Simulation summary

Formula; Symmetry; Case; Functional; Remark; Result
the reaction TaHCp2* → TaH(Cp)* + (Cp)* on N-terminated ε-TaN(10-11); -; -; r²SCAN+rVV10//rev-vdW-DF2; "this method puts whole depositions too far uphill; an adsorbate's ring lies on the surface, and has nearly left its metal"; ΔE_r (each adsorbed species calculated separately) -0.68 eV
rhombohedral perovskite lanthanum aluminium oxide; -; bismuth replacing aluminum, N↑ − N↓ equivalent to 0 μB at q = +2 and 1 μB at q = +1; HISS; "one charge is never the lowest (negative U); this method missed its lab check"; "(2+/1+) level relative to the valence band maximum 3.76 eV; (2+/1+) level's depth below the conduction band minimum 2.40 eV"
zirconia (ZrO₂); P4₂/nmc; tetragonal structure, uniaxial tension along [100], other stresses relaxed; RPBE; past the first instability in r2SCAN; σ_true at 10% tensile strain 8.01 GPa
TS3 of F⁻ attack on the Si-Ge bond of the Si(GeH₃)(OH)₂-GeH₃ cluster model of SiGe in aqueous solution; -; "1 further explicit water, etchant at 1 mol/L, associative path; at this point: H transfer"; B3LYP-D4/C-PCM; -; "Si-Ge bond distance (bond to the leaving group) 4.098 angstrom; absolute value of the imaginary frequency 1400 1/cm"